Formula, Space group, Functional, Result
ScAl2CNO, R-3m, DFT-LDA, V/N 10.9 Å3/atom
AuAsO2, P21/m, GGA-PBEsol, "⟨d_NN⟩ (As site, 6-fold coordination) 2.251 Å"